DFT results

According to r²SCAN on HSE06 geometries, a pair made of substitutional germanium and an interstitial iron atom (Ge(Si)–Fe(i)) in diamond cubic Si in #227 (charge +1, spin 3/2, about Cs symmetry, nucleus: Si with 4 Si at 2.36 to 2.42 Å and 1 Fe at 2.71 Å, 2.71 Å from the atom with the most spin, mean of 2 alike) (remark: the isotropic part lacks core polarization) has a ²⁹Si a_iso of -6.51 MHz and a ²⁹Si anisotropic hyperfine parameter b (with A∥ = a + 2b) of -1.14 MHz.